HSE06 predicts that Sr4SeTeS2 (space group Cmmm) has a mean distance from S to its 6 nearest neighbours of 3.139 Å.

r²SCAN predicts that the strontium magnesium sulfide Sr5MgS6 (space group C2/m) has a mean distance from S to its 6 nearest neighbours of 2.963 Å.

HSE06 gives Pb2Sn2Se2STe (space group Cm) a mean distance from S to its 6 nearest neighbours of 3.000 Å and a mean distance from Se to its 6 nearest neighbours of 3.083 Å.

r²SCAN gives La3NOSeS (space group Cm) a mean distance from S to its 6 nearest neighbours of 3.128 Å and a mean distance from Se to its 6 nearest neighbours of 3.169 Å.